First-principles data

We ran HSEsol on LiAgTe in P4/nmm and found that its E_form is -0.66 eV per atom.